Calculated properties

HISS gives the (110) surface of Cu2Ge3O8 in C2/m (9.7 Å film) (remark: not the ground state; doubtful: it includes the strain energy of another functional's geometry) a specific surface energy of 1.13 J/m^2.

SevenNet-0 (machine-learned potential) predicts that a (11-20)-oriented surface of Ba2Pd6GeAs in R-3m (13.3 Å film) has a specific surface energy of 0.82 J/m^2.

WC gives a (11-20)-oriented surface of Cs3Rb2CuSb2 in R-3m (12.5 Å film) (remark: doubtful: it includes the strain energy of another functional's geometry) a specific surface energy of 0.24 J/m^2.

HSE predicts that a (100)-oriented surface of arsenopyrite-type FeAsSe (10.7 Å film) (remark: doubtful: it includes the strain energy of another functional's geometry) has a specific surface energy of 1.10 J/m^2.

GGA-PBEsol predicts that the (10-10) surface of Sc4Rh2CuZn in R-3m (6.6 Å film) has a specific surface energy of 1.66 J/m^2.

HSE predicts that a (100)-oriented surface of YPt5Al2 in I4/mmm (4.1 Å film) (remark: doubtful: it includes the strain energy of another functional's geometry) has a specific surface energy of 1.74 J/m^2.

r²SCAN predicts that the (100) surface of SrCu2Si2 in I4/mmm (6.2 Å film) has a specific surface energy of 1.19 J/m^2.

PET-MAD-S 1.6 (machine-learned potential) gives a (100)-oriented surface of cesium tetrabromogallate in Pnma (6.1 Å film) a specific surface energy of 0.08 J/m^2.

HSE gives the (11-20) surface of YSc2Pd4Zn in R-3m (4.6 Å film) (remark: doubtful: it includes the strain energy of another functional's geometry) a specific surface energy of 1.11 J/m^2.

GGA-PBEsol predicts that a (100)-oriented surface of GaAl2PAs2 in Immm (7.2 Å film) has a specific surface energy of 0.72 J/m^2.

PET-OMAD-S (machine-learned potential) predicts that a (100)-oriented surface of BaAu2P4 in Fddd (6.5 Å film) has a specific surface energy of 0.92 J/m^2.

optPBE-vdW gives a (10-10)-oriented surface of La3RhAl3Sn2 in P-62m (12.9 Å film) (remark: doubtful: it includes the strain energy of another functional's geometry) a specific surface energy of 0.89 J/m^2.

HSE predicts that a (110)-oriented surface of RhPt2Zn3 in P4/mmm (10.7 Å film) (remark: doubtful: it includes the strain energy of another functional's geometry) has a specific surface energy of 1.62 J/m^2.

MACE-MPA-0 (machine-learned potential) predicts that a (100)-oriented surface of WPtNi2 in I-4m2 (3.6 Å film) has a specific surface energy of 2.26 J/m^2.

r²SCAN gives a (10-10)-oriented surface of ZrTa2 in P63/mmc (14.4 Å film) a specific surface energy of 2.09 J/m^2.

r²SCAN gives a (0001)-oriented surface of Hf6In2N in P-3m1 (20.4 Å film) a specific surface energy of 1.87 J/m^2.

BLYP gives a (001)-oriented surface of Ba2Cu4Zn5 in C2/m (18.7 Å film) (remark: doubtful: it includes the strain energy of another functional's geometry) a specific surface energy of 0.66 J/m^2.

PBEsol+U predicts that a (0001)-oriented surface of americium(III) chloride in P63/m (4.1 Å film) (remark: doubtful: it includes the strain energy of another functional's geometry) has a specific surface energy of 0.04 J/m^2.

DFT-LDA gives a (110)-oriented surface of VIr3In2 in P4/mmm (8.2 Å film) (remark: doubtful: it includes the strain energy of another functional's geometry) a specific surface energy of 1.97 J/m^2.

r²SCAN predicts that the (10-10) surface of Hf2TiAl3 in P63/mmc (9.2 Å film) has a specific surface energy of 1.80 J/m^2.

TPSS gives a (001)-oriented surface of Ruddlesden-Popper strontium orthotitanate (18.8 Å film) (remark: doubtful: it includes the strain energy of another functional's geometry) a specific surface energy of 0.61 J/m^2.

revTPSS predicts that a (100)-oriented surface of gallium phosphide in P42/mnm (13.3 Å film) (remark: doubtful: it includes the strain energy of another functional's geometry) has a specific surface energy of 0.48 J/m^2. As measured, GaP (F-43m) has a surface energy of 2.6 J/m² (single crystal, (100) face, indentation bend fracture).

HSEsol predicts that the (10-10) surface of RuRh2Ga3 in P-3m1 (11.0 Å film) (remark: doubtful: it includes the strain energy of another functional's geometry) has a specific surface energy of 2.41 J/m^2.

PET-OMat-S (machine-learned potential) predicts that a (110)-oriented surface of Sr4Mg5La in P4/mmm (11.5 Å film) has a specific surface energy of 0.45 J/m^2.